{"compound": "dissociative (e,2e) reaction of gas-phase MoO2ClBr leading to neutral MoO2Cl and the Br⁺ ion", "method": "B2GP-PLYP-D3(BJ)//ωB97X-D3(BJ)", "remark": "not checked against measurements", "thermodynamic energy threshold E_thr at 0 K [eV]": 15.47}
{"compound": "gas-phase dissociative electron attachment e⁻ + Si(nPr)Cl2 → SiCl2 + nPr⁻", "method": "ωB97M-V//ωB97X-D3(BJ)", "remark": "not checked against measurements", "thermodynamic energy threshold E_thr at 0 K [eV]": 1.85}
{"compound": "the gas-phase ion-pair formation e⁻ + Mo(NtBu)Br → MoBr⁻ + NtBu⁺ (rearranged) + e⁻", "method": "ωB97M-V//ωB97X-D3(BJ)", "remark": "not checked against measurements", "thermodynamic energy threshold E_thr at 0 K [eV]": 9.20}
{"compound": "the gas-phase dissociative ionization e⁻ + MoBr(CO)4 → MoBr(CO)3⁺ + CO + 2 e⁻", "method": "PBE0-D3(BJ)//ωB97X-D3(BJ)", "remark": "not checked against measurements", "thermodynamic energy threshold E_thr at 0 K [eV]": 9.54}
{"compound": "the gas-phase ion-pair formation e⁻ + GeBrI3 → GeBrI2⁺ + I⁻ + e⁻", "method": "r2SCAN-D4//ωB97X-D3(BJ)", "remark": "not checked against measurements", "thermodynamic energy threshold E_thr at 0 K [eV]": 7.04}
{"compound": "dissociative (e,2e) reaction of gas-phase IrOBr3 leading to neutral IrBr3 and the O⁺ ion", "method": "PBE0-D3(BJ)//ωB97X-D3(BJ)", "remark": "not checked against measurements", "thermodynamic energy threshold E_thr at 0 K [eV]": 17.73}
{"compound": "electron-induced dipolar dissociation of gaseous GeFCl into F⁻ and GeCl⁺", "method": "CCSD(T)//ωB97X-D3(BJ)", "remark": "not checked against measurements", "thermodynamic energy threshold E_thr at 0 K [eV]": 9.48}
{"compound": "dissociative electron capture by gaseous TaF3Cl2 to give TaF2Cl2 + F⁻", "method": "ωB97M-V//ωB97X-D3(BJ)", "remark": "not checked against measurements", "thermodynamic energy threshold E_thr at 0 K [eV]": 2.32}
{"compound": "the gas-phase dissociative ionization e⁻ + InF(NH2)2 → In(NH2)2 + F⁺ + 2 e⁻", "method": "r2SCAN-D4//ωB97X-D3(BJ)", "remark": "not checked against measurements", "thermodynamic energy threshold E_thr at 0 K [eV]": 22.31}
{"compound": "gas-phase dissociative ionization e⁻ + Rh(EtCp)(C2H4) → Rh(EtCp) + C2H4⁺ + 2 e⁻", "method": "r2SCAN-D4//ωB97X-D3(BJ)", "remark": "not checked against measurements", "thermodynamic energy threshold E_thr at 0 K [eV]": 12.33}
{"compound": "the gas-phase ion-pair formation e⁻ + Rh(CO)(PF3) → Rh(PF3)⁻ + CO⁺ + e⁻", "method": "B2GP-PLYP-D3(BJ)//ωB97X-D3(BJ)", "remark": "not checked against measurements", "thermodynamic energy threshold E_thr at 0 K [eV]": 13.92}
{"compound": "gas-phase ion-pair formation e⁻ + Ru(chd)(CO) → Ru(CO)⁻ + chd⁺ + e⁻", "system": "chd: 1,3-cyclohexadiene", "method": "B2GP-PLYP-D3(BJ)//ωB97X-D3(BJ)", "remark": "not checked against measurements; spin-contaminated", "thermodynamic energy threshold E_thr at 0 K [eV]": 9.90}
{"compound": "gas-phase dissociative electron attachment e⁻ + TeH(iPr) → TeH + iPr⁻", "method": "PBE0-D3(BJ)//ωB97X-D3(BJ)", "remark": "not checked against measurements", "thermodynamic energy threshold E_thr at 0 K [eV]": 2.40}
{"compound": "gas-phase dissociative ionization e⁻ + MoO2(OiPr) → MoO2⁺ + OiPr + 2 e⁻", "method": "B2GP-PLYP-D3(BJ)//ωB97X-D3(BJ)", "remark": "not checked against measurements; spin-contaminated", "thermodynamic energy threshold E_thr at 0 K [eV]": 13.31}
{"compound": "e + GaH(NH2) → NH2 + GaH+ + 2e (dissociative ionization, gas phase)", "method": "r2SCAN-D4//ωB97X-D3(BJ)", "remark": "not checked against measurements", "thermodynamic energy threshold E_thr at 0 K [eV]": 10.62}
{"compound": "gas-phase dissociative ionization e⁻ + SiEtF → SiF⁺ + C2H5 + 2 e⁻", "method": "B2GP-PLYP-D3(BJ)//ωB97X-D3(BJ)", "remark": "not checked against measurements", "thermodynamic energy threshold E_thr at 0 K [eV]": 10.28}
{"compound": "the gas-phase dissociative ionization e⁻ + SiFCl2I → SiFClI⁺ + Cl + 2 e⁻", "method": "CCSD(T)//ωB97X-D3(BJ)", "remark": "not checked against measurements", "thermodynamic energy threshold E_thr at 0 K [eV]": 12.45}
{"compound": "gas-phase dissociative electron attachment e⁻ + SeCl(NHMe) → SeCl + NHMe⁻", "method": "ωB97M-V//ωB97X-D3(BJ)", "remark": "not checked against measurements", "thermodynamic energy threshold E_thr at 0 K [eV]": 2.07}
{"compound": "gas-phase dissociative electron attachment e⁻ + Mo(NtBu)2H2 → Mo(NtBu)H2⁻ + NtBu", "method": "PBE0-D3(BJ)//ωB97X-D3(BJ)", "remark": "not checked against measurements; the double hybrid and the other functionals disagree", "thermodynamic energy threshold E_thr at 0 K [eV]": 3.88}
{"compound": "gas-phase dissociative ionization e⁻ + AlMe(NHMe) → AlMe⁺ + NHMe + 2 e⁻", "method": "r2SCAN-D4//ωB97X-D3(BJ)", "remark": "not checked against measurements", "thermodynamic energy threshold E_thr at 0 K [eV]": 10.34}
{"compound": "gas-phase dissociative ionization e⁻ + CoCp(CNMe) → CoCp⁺ + CNMe + 2 e⁻", "system": "CNMe: methyl isocyanide", "method": "ωB97M-V//ωB97X-D3(BJ)", "remark": "not checked against measurements", "thermodynamic energy threshold E_thr at 0 K [eV]": 8.57}
{"compound": "gas-phase electron-impact dissociative ionization YCl + e⁻ → Cl⁺ + Y + 2e⁻", "method": "B2GP-PLYP-D3(BJ)//ωB97X-D3(BJ)", "remark": "not checked against measurements; an atom's spin-orbit lowering may be too small", "thermodynamic energy threshold E_thr at 0 K [eV]": 18.19}
{"compound": "dissociative electron attachment to gas-phase TaCl5(NH3) producing TaCl5⁻ and NH3", "method": "r2SCAN-D4//ωB97X-D3(BJ)", "remark": "not checked against measurements", "thermodynamic energy threshold E_thr at 0 K [eV]": -1.18}
{"compound": "the gas-phase dissociative electron attachment e⁻ + AlH3(SMe2) → AlH3⁻ + Me2S", "method": "r2SCAN-D4//ωB97X-D3(BJ)", "remark": "not checked against measurements", "thermodynamic energy threshold E_thr at 0 K [eV]": 0.42}
{"compound": "the gas-phase dissociative electron attachment e⁻ + IrCl(PF3) → Ir(PF3) + Cl⁻", "method": "PBE0-D3(BJ)//ωB97X-D3(BJ)", "remark": "not checked against measurements", "thermodynamic energy threshold E_thr at 0 K [eV]": -0.05}
{"compound": "gas-phase dissociative ionization e⁻ + 1,4-C6H4F2 → C6H3F2 (SMILES Fc1[c]cc(F)cc1) + H⁺ + 2 e⁻", "system": "parent molecule: 1,4-difluorobenzene", "method": "B2GP-PLYP-D3(BJ)//ωB97X-D3(BJ)", "remark": "this method's mean absolute error is over its lab check's limit", "thermodynamic energy threshold E_thr at 0 K [eV]": 18.49}
{"compound": "the gas-phase dissociative ionization e⁻ + MoCpMe(CO) → MoCp(CO) + CH3⁺ + 2 e⁻", "method": "ωB97M-V//ωB97X-D3(BJ)", "remark": "not checked against measurements; a ground state's spin is unsure", "thermodynamic energy threshold E_thr at 0 K [eV]": 12.20}
{"compound": "Y–Cl bond cleavage on electron attachment to gas-phase YCl giving Cl⁻ and neutral Y", "method": "B2GP-PLYP-D3(BJ)//ωB97X-D3(BJ)", "remark": "not checked against measurements; an atom's spin-orbit lowering may be too small", "thermodynamic energy threshold E_thr at 0 K [eV]": 1.79}
{"compound": "gas-phase dissociative ionization e⁻ + SeMe(NCO) → Se(NCO)⁺ + CH3 + 2 e⁻", "method": "r2SCAN-D4//ωB97X-D3(BJ)", "remark": "not checked against measurements", "thermodynamic energy threshold E_thr at 0 K [eV]": 11.35}
{"compound": "gas-phase dissociative ionization e⁻ + SnMe2(SiH3) → SnMe(SiH3)⁺ (rearranged) + CH3 + 2 e⁻", "method": "CCSD(T)//ωB97X-D3(BJ)", "remark": "not checked against measurements", "thermodynamic energy threshold E_thr at 0 K [eV]": 8.94}
{"compound": "gas-phase dissociative electron attachment e⁻ + SiCl2(SMe) → SiCl2⁻ + SMe", "method": "r2SCAN-D4//ωB97X-D3(BJ)", "remark": "not checked against measurements", "thermodynamic energy threshold E_thr at 0 K [eV]": 0.80}
{"compound": "the gas-phase dissociative ionization e⁻ + MoOCl(OH) → MoCl(OH) + O⁺ + 2 e⁻", "method": "ωB97M-V//ωB97X-D3(BJ)", "remark": "not checked against measurements", "thermodynamic energy threshold E_thr at 0 K [eV]": 20.38}